First-principles data

Crystal & Space group & System & Method & Remark & Lowest stable charge [e] \\
\hline
Pb2ZrTiO6 & R3m & interstitial Cr & DFT-HSE06 & a lower state may be missing; a further charge may be stable; this method missed its lab check & 0.00 \\
magnesium aluminate spinel & - & interstitial Co atom & DD-RSH-CAM & a lower state may be missing; this method missed its lab check & -1 \\
zinc blende cadmium telluride & - & substitutional Nb impurity at the Cd site & DFT-HSE06 & - & 0.00 \\
hafnon (hafnium silicate) & - & interstitial Ag atom & r2SCAN with HSE06 band edges & a lower state may be missing; the carriers may be the host's own; a further charge may be stable & -1 \\
rhombohedral Bi2Se3 & R-3m & Si on Se's site, on the 6c site with 3 Bi neighbours at a mean 2.85 Å & r2SCAN+rVV10 with HSE06 band edges & a further charge may be stable; a charge may not be stable; this method missed its lab check & -2 \\
AlSb & F-43m & interstitial Mn & DFT-HSE06 & a lower state may be missing; the guest may have taken a host atom's site; this method missed its lab check & -1 \\
Aurivillius-phase SrBi2Ta2O9 & Cmc21 & Au on Bi's site & r2SCAN with HSE06 band edges & a further charge may be stable & -2 \\
cubic La2O3 & Ia-3 & interstitial Pt & DFT-HSE06 & a lower state may be missing; a charge may not be stable; the guest may have taken a host atom's site; a further charge may be stable; this method missed its lab check & -2 \\